Formula & System & Functional & Remark & 0 K thermochemical threshold energy [eV] \\
\hline
gas-phase dissociative electron attachment e⁻ + Zr(NH2)(NMe2) → Zr(NH2) + NMe2⁻ & - & CCSD(T)//ωB97X-D3(BJ) & not checked against measurements; a ground state's spin is unsure & 3.29 \\
non-resonant production of the Ba⁺/Cl⁻ ion pair by electron impact on gaseous BaCl & - & B2GP-PLYP-D3(BJ)//ωB97X-D3(BJ) & not checked against measurements & 6.30 \\
electron-impact ion-pair formation from gas-phase MoH2F giving rearranged MoH2⁺ and F⁻ & - & ωB97M-V//ωB97X-D3(BJ) & not checked against measurements & 8.90 \\
dipolar dissociation (DD) channel e⁻ + YH2(OH) → [OH]⁻ + [YH2]⁺ + e⁻ (gas phase) & - & PBE0-D3(BJ)//ωB97X-D3(BJ) & not checked against measurements & 10.07 \\
gas-phase DEA reaction SiFClI2 + e⁻ → SiFClI + I⁻ & - & ωB97M-V//ωB97X-D3(BJ) & not checked against measurements & 0.14 \\
electron-impact ion-pair formation from gas-phase NbFCl3 giving NbCl3⁺ and F⁻ & - & r²SCAN-D4//ωB97X-D3(BJ) & not checked against measurements & 10.27 \\
gas-phase dissociative ionization e⁻ + TiCp(OMe) → TiCp + OCH3⁺ (rearranged) + 2 e⁻ & - & B2GP-PLYP-D3(BJ)//ωB97X-D3(BJ) & not checked against measurements; a ground state's spin is unsure & 12.26 \\
gas-phase dissociative attachment (e + BrNO → O + NBr⁻, anion made up of weakly associated fragments) & - & ωB97M-V//ωB97X-D3(BJ) & not checked against measurements & 4.19 \\
the gas-phase dissociative electron attachment e⁻ + AlHMeCl → AlHCl + CH3⁻ & - & CCSD(T)//ωB97X-D3(BJ) & not checked against measurements & 3.48 \\
process e⁻ + Co(SiH3)(CO) → Co(CO) + SiH3⁻ (dissociative attachment, gas phase) & - & B2GP-PLYP-D3(BJ)//ωB97X-D3(BJ) & not checked against measurements & 1.67 \\
the gas-phase dissociative electron attachment e⁻ + Hf(NMe2) → Hf + NMe2⁻ & - & B2GP-PLYP-D3(BJ)//ωB97X-D3(BJ) & not checked against measurements; an atom's spin-orbit lowering may be too small & 3.57 \\
the gas-phase dissociative ionization e⁻ + SnMe(OH)3 → SnMe(OH)2 + OH⁺ + 2 e⁻ & - & r²SCAN-D4//ωB97X-D3(BJ) & not checked against measurements & 16.73 \\
gas-phase dissociative ionization e⁻ + ZrF4(NCMe) → ZrF4 + MeCN⁺ + 2 e⁻ & NCMe: acetonitrile & PBE0-D3(BJ)//ωB97X-D3(BJ) & not checked against measurements & 12.51 \\
gas-phase dissociative electron attachment e⁻ + GaH2Ph → GaH2⁻ + Ph & - & B2GP-PLYP-D3(BJ)//ωB97X-D3(BJ) & not checked against measurements & 2.74 \\
electron-impact ion-pair formation from gas-phase W(CO)(N2) producing W(N2)⁻ and CO⁺ & - & ωB97M-V//ωB97X-D3(BJ) & not checked against measurements; a ground state's spin is unsure; spin-contaminated & 14.39 \\
gas-phase dissociative electron attachment e⁻ + TaCl2(OEt) → TaCl(OEt) + Cl⁻ & - & B2GP-PLYP-D3(BJ)//ωB97X-D3(BJ) & not checked against measurements; a ground state's spin is unsure & 1.26 \\
the gas-phase ion-pair formation e⁻ + C2H5I → CH3CHI⁺ + H⁻ + e⁻ & parent molecule: iodoethane & B2GP-PLYP-D3(BJ)//ωB97X-D3(BJ) & not checked against measurements & 11.17 \\
gas-phase dissociative ionization e⁻ + RhCp(CO)(CNMe) → Rh(CO)(CNMe)⁺ + Cp + 2 e⁻ & CNMe: methyl isocyanide & B2GP-PLYP-D3(BJ)//ωB97X-D3(BJ) & not checked against measurements; a ground state's spin is unsure & 10.83 \\
formation of [InCl2]⁻ together with rearranged [NSi2H6]⁺ by electron impact on InCl2(NSi2H6)(g) & - & PBE0-D3(BJ)//ωB97X-D3(BJ) & not checked against measurements & 5.70 \\
gas-phase SiF2⁺ production via e⁻ + SiF2(NH2) → SiF2⁺ + NH2 + 2e⁻ & - & CCSD(T)//ωB97X-D3(BJ) & not checked against measurements & 13.29 \\
gas-phase ion-pair formation e⁻ + SnEt3Cl → SnEt2Cl⁻ + C2H5⁺ + e⁻ & - & B2GP-PLYP-D3(BJ)//ωB97X-D3(BJ) & not checked against measurements & 8.51 \\
the gas-phase dissociative ionization e⁻ + WBr3 → WBr2 + Br⁺ + 2 e⁻ & - & PBE0-D3(BJ)//ωB97X-D3(BJ) & not checked against measurements & 15.56 \\
gas-phase dissociative electron attachment e⁻ + MoEtCl → MoCl + C2H5⁻ & - & B2GP-PLYP-D3(BJ)//ωB97X-D3(BJ) & not checked against measurements & 2.87 \\
gas-phase electron-impact dissociative ionization CoH(CO)3 + e⁻ → H⁺ + Co(CO)3 + 2e⁻ & - & r²SCAN-D4//ωB97X-D3(BJ) & not checked against measurements; the double hybrid and the other functionals disagree & 15.98 \\